Simulation summary

1. PbSnS2 [Fd-3m]: r2SCAN+SOC (remark: doubtful: it includes the strain energy of another functional's geometry) relative energy vs. R-3m ordering 0.004 meV atom⁻¹
2. cubic TlIn [Fd-3m, no. 227]: DFT-PBEsol (remark: doubtful: it includes the strain energy of another functional's geometry) relative energy vs. R-3m ordering 0.176 meV atom⁻¹
3. cubic AuAg [Fd-3m, no. 227]: PBE+D3 (remark: doubtful: it includes the strain energy of another functional's geometry) relative energy vs. R-3m ordering -0.017 meV atom⁻¹
4. MgZnO2 [P4/mmm]: rigid-ion Morse (force field) relative energy vs. R-3m ordering 2.314 meV atom⁻¹
5. L10 PtPd: EAM (force field) relative energy vs. R-3m ordering 13.94 meV atom⁻¹
6. LiSbTe2 [Imma]: DFT-PBEsol relative energy vs. R-3m ordering 30.16 meV atom⁻¹
7. tetragonal CoPd [P4/mmm, no. 123]: WC (remark: doubtful: it includes the strain energy of another functional's geometry) relative energy vs. R-3m ordering -23.43 meV atom⁻¹
8. orthorhombic PtAu [Imma, no. 74]: RPBE (remark: doubtful) relative energy vs. R-3m ordering 31.05 meV atom⁻¹
9. Zr2CN [P4/mmm]: DFT (LDA) (remark: doubtful: it includes the strain energy of another functional's geometry) relative energy vs. R-3m ordering -4.598 meV atom⁻¹
10. Ag2ClBr [Imma]: PBE+D3(BJ) (remark: doubtful: it includes the strain energy of another functional's geometry) relative energy vs. R-3m ordering 2.455 meV atom⁻¹
11. HfNbC2 [P4/mmm]: MACE-MPA-0 (machine-learned potential) relative energy vs. R-3m ordering 12.37 meV atom⁻¹
12. tetragonal lithium indium telluride [P4/mmm, no. 123]: DFT-PBEsol relative energy vs. R-3m ordering 46.65 meV atom⁻¹
13. orthorhombic ordered Sn0.5Ge0.5Te [Imma, no. 74]: DFT-r2SCAN relative energy vs. R-3m ordering 11.90 meV atom⁻¹
14. cubic Nb2CN [Fd-3m, no. 227]: WC (remark: doubtful: it includes the strain energy of another functional's geometry) relative energy vs. R-3m ordering 3.869 meV atom⁻¹
15. LiGaO2 [P4/mmm]: DFT-PBEsol relative energy vs. R-3m ordering 157.9 meV atom⁻¹
16. orthorhombic ordered PbS0.5Se0.5 [Imma, no. 74]: DFT-PBEsol relative energy vs. R-3m ordering 4.777 meV atom⁻¹
17. In2CO [P4/mmm]: MACE-MPA-0 (machine-learned potential) relative energy vs. R-3m ordering -42.41 meV atom⁻¹
18. tetragonal FeNiO2 [P4/mmm, no. 123]: PET-OMat-S (machine-learned potential) relative energy vs. R-3m ordering 18.10 meV atom⁻¹
19. cubic MgAl [Fd-3m, no. 227]: EAM (force field) relative energy vs. R-3m ordering 0.235 meV atom⁻¹
20. cubic TaWC2 [Fd-3m, no. 227]: RPBE (remark: doubtful: it includes the strain energy of another functional's geometry) relative energy vs. R-3m ordering 0.522 meV atom⁻¹
21. NaSnS2 [P4/mmm]: DFT-PBE (remark: doubtful: it includes the strain energy of another functional's geometry) relative energy vs. R-3m ordering 68.39 meV atom⁻¹
22. orthorhombic TiNbC2 [Imma, no. 74]: DFT-PBE (remark: doubtful: it includes the strain energy of another functional's geometry) relative energy vs. R-3m ordering 0.317 meV atom⁻¹
23. orthorhombic Hf2CN [Imma, no. 74]: DFT (LDA) (remark: doubtful: it includes the strain energy of another functional's geometry) relative energy vs. R-3m ordering -1.690 meV atom⁻¹
24. tetragonal ordered Hf0.5Zr0.5C [P4/mmm, no. 123]: DFT-PBE (remark: doubtful: it includes the strain energy of another functional's geometry) relative energy vs. R-3m ordering 0.962 meV atom⁻¹